Simulation summary

Q: What does r2SCAN+rVV10 give for the (100) surface plane of BaCuSeF (space group P4/nmm)?
A: The surface energy is 0.68 J/m2.

Q: What does DFT (r2SCAN) give for the (211) surface plane of Ti3InC4 (space group Pm-3m)?
A: The surface energy is 0.88 J/m2.

Q: What does DFT (r2SCAN) give for the (211) surface plane of CuPdS2 (space group Pmna)?
A: The surface energy is 0.69 J/m2.

Task: estimate the r2SCAN+rVV10 result for the (112) surface plane of CaLa2Se4 (space group I-42d).
Answer: surface energy 0.77 J/m2

Q: What does r2SCAN+rVV10 give for the (001) surface plane of Cu2CdSnTe3Se (space group Cm) (remark: may be polar)?
A: The surface energy is 0.68 J/m2.

Task: estimate the DFT (r2SCAN) result for the (110) surface plane of HfRu3B (space group Pm-3m).
Answer: surface energy 2.88 J/m2

Task: estimate the DFT (r2SCAN) result for the (201) surface plane of Ti6IrZn (space group Pm-3).
Answer: surface energy 2.14 J/m2

Task: estimate the DFT (r2SCAN) result for the (100) surface plane of Bi3Ga5O12 (space group Ia-3d).
Answer: surface energy 1.02 J/m2